Calculated properties

## interstitial O near the interface of amorphous Al2O3 on bixbyite In2O3(001), 5.0 Å into the amorphous Al2O3 from interface 1, bonded to 2 Al + 1 O at charge 0, bonded to 3 Al at charge -2
HSE06 results
remark: one site in one model
total spin magnetic moment (q = 0): 0.00 Bohr magnetons
minimum bond length at the O atom (O–O bond), charge state 0: 1.436 Å
IAO-based partial atomic charge on O at total charge 0: -0.44 e

## Al on Si's site near the interface of SiO2 on the polar faces of 4H-SiC, 3.2 Å into the 4H-SiC from interface 1, the Si face, (0001), of 4H-SiC against SiO2, at a site bonded to 4 C
HSE06 results
remark: one site in one model; a charge may be bound only by the small cell
total spin magnetic moment (q = 0): 1 Bohr magnetons
nearest-neighbour distance of the Al atom (Al–C), q = 0: 1.976 Å
IAO-based partial atomic charge on Al at total charge 0: 0.79 e
Hirshfeld spin population of the most spin-polarized atom, C, charge state 0: 0.14 Bohr magnetons

## C_O with added H near the a-Al2O3/a-InGaZn4O7 interface, 0.3 Å into the amorphous Al2O3 from interface 1
HSE06 results
remark: one site in one model
total spin magnetic moment (q = +1): 0.00 Bohr magnetons

## C_O with added H near the a-HfO2/a-In2O3 interface, 2.3 Å into the amorphous In2O3 from interface 1
HSE06 results
remark: one site in one model; the passivant doesn't stay bonded at the defect; its depth differs with its charge
total spin magnetic moment (q = +7): 0.00 Bohr magnetons

## near-interface P_Si in the Si4O5N2/Si(001) system, 1.6 Å into the amorphous Si4O5N2 from interface 2, at a site bonded to 1 N + 3 O
HSE06 results
remark: one site in one model
total spin magnetic moment (q = +1): 0.00 Bohr magnetons
nearest-neighbour distance of the P atom (P–O), q = +1: 1.516 Å
IAO-based partial atomic charge on P at total charge +1: 2.15 e

## near-interface P_Si–H complex in SiO2/Si(001) model 3, 3.4 Å into the Si from interface 1
HSE06 results
remark: one site in one model
total spin magnetic moment (q = +1): 1 Bohr magnetons
Hirshfeld spin population of the most spin-polarized atom, P, charge state +1: 0.36 Bohr magnetons

## interstitial H near the interface of SiO2 on relaxed Si0.25Ge0.75(001), 5.7 Å into the amorphous SiO2 from interface 2, bonded to 1 O at charge +1, bonded to 1 Si at charge -1
HSE06 results
remark: one site in one model
total spin magnetic moment (q = 0): 1 Bohr magnetons
IAO-based partial atomic charge on H at total charge 0: 0.00 e
Hirshfeld spin population of the most spin-polarized atom, H, charge state 0: 0.80 Bohr magnetons

## lone H atom on free-standing graphene missing two adjacent carbon atoms, at its deepest site
RPBE-D3(0) on r²SCAN+rVV10 geometries results
remark: bonds of the sheet break open
total magnetic moment μ_tot (spin contribution): 1 Bohr magnetons

## H-decorated V_Si near the HfO2/Si(001) interface, 3.1 Å into the Si from interface 1, the upper (001) face of Si against HfO2
HSE06 results
remark: one site in one model
total spin magnetic moment (q = 0): 1 Bohr magnetons
nearest-neighbour distance of the H atom (H–Si), q = 0: 1.496 Å
IAO-based partial atomic charge on H at total charge 0: -0.09 e
Hirshfeld spin population of the most spin-polarized atom, Si, charge state 0: 0.57 Bohr magnetons

## V_Ga close to the interface of Al2O3 on the Ga-terminated (001) face of GaAs, 0.1 Å into the GaAs from interface 1, the upper cation-terminated (001) face of GaAs against Al2O3, at a site bonded to 2 As + 3 O
HSE06 results
remark: one site in one model; the defect moves or rebonds away from this site
total spin magnetic moment (q = +1): 0.00 Bohr magnetons
minimum O-As distance across the vacancy (q = +1): 1.81 Å

## an O vacancy with added S near the interface of orthorhombic Hf0.5Zr0.5O2(100) on amorphous SiO2, 0.3 Å into the orthorhombic Hf0.5Zr0.5O2 from interface 1
HSE06 results
remark: one site in one model
total spin magnetic moment (q = +3): 1 Bohr magnetons
nearest-neighbour distance of the S atom (S–O), q = +3: 1.650 Å
IAO-based partial atomic charge on S at total charge +3: 0.46 e
Hirshfeld spin population of the most spin-polarized atom, S, charge state +3: 0.67 Bohr magnetons

## oxygen vacancy with an added fluorine atom near the interface of monoclinic HfO2(001) deposited on amorphous SiO2, 0.2 Å into the monoclinic HfO2 from interface 1
HSE06 results
remark: one site in one model; the defect moves or rebonds away from this site; its depth differs with its charge
total spin magnetic moment (q = +1): 0.00 Bohr magnetons
nearest-neighbour distance of the F atom (F–Si), q = +1: 1.600 Å
IAO-based partial atomic charge on F at total charge +1: -0.53 e